First-principles data

When antimony on the nitrogen site (SbN) in beta-trisilicon tetranitride (P6_3/m) (charge +1, spin 1/2, on the N site with 3 Si at a mean 1.74 Å, about Cs symmetry, nucleus: Si with 4 N at 1.68 to 1.96 Å, 2.61 Å from the atom with the most spin) is calculated with r²SCAN on HSE06 geometries (remark: this charge is never the stable one), the integrated spin magnetization in the atom's Voronoi volume is 0.139 electrons.
When the vacancy-vacancy pair (VZn–VO) in indium gallium zinc oxide (P2/m) (Ga and Zn ordered in rows, charge +1, spin 1/2, on the O site with 2 Ga and 2 Zn at a mean 1.99 Å, about C1 symmetry, nucleus: Ga with 4 O at 1.84 to 1.96 Å, 3.84 Å from the atom with the most spin) is calculated with DD-PBE0 on HSE06 geometries, the integrated spin magnetization in the atom's Voronoi volume is -0.001 electrons.
We ran HSE on a substitutional cadmium atom (CdSi) in elemental silicon (charge -1, spin 1/2, about Cs symmetry, nucleus: Si with 4 Si at 2.36 Å, 5.84 Å from the atom with the most spin, mean of 2 alike) (remark: sensitive to the k-mesh) and found that its integrated spin magnetization in the atom's Voronoi volume is 0.014 electrons, its atomic s spin population ρs (PAW sphere) is 0.001 electrons and its net p-electron spin within the atom's projector augmented-wave sphere is 0.005 electrons.
We ran DD-PBE0 on HSE06 geometries on the hydrogen-phosphorus pair (H_i–P_Si) in zinc-blende Si0.5Ge0.5 (an ordered alloy, charge +1, spin 1/2, about C3v symmetry, nucleus: Ge with 1 H at 1.85 Å and 3 Si at 2.36 Å, with the most spin) (remark: this charge is never the stable one) and found that its integrated spin magnetization in the atom's Voronoi volume is 0.277 electrons.